Computed values

With binary-encounter-Bethe (BEB) theory on G0W0 levels//ωB97X-D3(BJ), we obtain for gaseous TeO2Cl2 (name: dichlorodioxotellurium) (remark: not checked against measurements) an incident electron energy at maximum ionization cross section of 78 eV.

Calculations on gaseous GeFBr2 (name: dibromofluorogermyl radical) with binary-encounter-Bethe (BEB) theory on G0W0 levels//ωB97X-D3(BJ) (remark: not checked against measurements) yield an incident electron energy at maximum ionization cross section of 68 eV.

With binary-encounter-Bethe (BEB) theory on G0W0 levels//ωB97X-D3(BJ), we obtain for gaseous SrCp (name: (cyclopentadienyl)strontium) (remark: not checked against measurements) an incident electron energy at maximum ionization cross section of 56 eV.

With binary-encounter-Bethe (BEB) theory on G0W0 levels//ωB97X-D3(BJ), we obtain for gaseous ZnH(OEt) (name: ethoxohydridozinc) (remark: not checked against measurements) an incident electron energy at maximum ionization cross section of 86 eV.

Calculations on gaseous InF2Cl (name: chlorodifluoroindium) with binary-encounter-Bethe (BEB) theory on G0W0 levels//ωB97X-D3(BJ) (remark: not checked against measurements) yield an incident electron energy at maximum ionization cross section of 98 eV.

Calculations on gaseous Sb(NEtMe)2(OH) (name: bis(ethylmethylamido)(hydroxo)antimony) with binary-encounter-Bethe (BEB) theory on Hartree-Fock orbitals with an ωB97M-V threshold (remark: not checked against measurements) yield an incident electron energy at maximum ionization cross section of 76 eV.

Calculations on gaseous Te(SiH3)Cl (name: chloro(silyl)tellurium) with binary-encounter-Bethe (BEB) theory on G0W0 levels//ωB97X-D3(BJ) (remark: not checked against measurements) yield an incident electron energy at maximum ionization cross section of 57 eV.

With binary-encounter-Bethe (BEB) theory on G0W0 levels//ωB97X-D3(BJ), we obtain for gaseous BMe2(O2CH) (name: (formato)dimethylborane) (remark: not checked against measurements) an incident electron energy at maximum ionization cross section of 81 eV.

Calculations on gaseous SnMe3(OCH2CF3) (name: trimethyl(2,2,2-trifluoroethoxo)tin) with binary-encounter-Bethe (BEB) theory on G0W0 levels//ωB97X-D3(BJ) (remark: not checked against measurements) yield an incident electron energy at maximum ionization cross section of 84 eV.

With binary-encounter-Bethe (BEB) theory on G0W0 levels//ωB97X-D3(BJ), we obtain for gaseous BuPO3H2 (name: butylphosphonic acid) (remark: not checked against measurements) an incident electron energy at maximum ionization cross section of 82 eV.

Calculations on gaseous dioxane (name: 1,4-dioxane) with binary-encounter-Bethe (BEB) theory on G0W0 levels//ωB97X-D3(BJ) (remark: not checked against measurements) yield an incident electron energy at maximum ionization cross section of 82 eV.

Calculations on gaseous AlH2(OH) (name: dihydrido(hydroxo)aluminium) with binary-encounter-Bethe (BEB) theory on G0W0 levels//ωB97X-D3(BJ) (remark: not checked against measurements) yield an incident electron energy at maximum ionization cross section of 72 eV.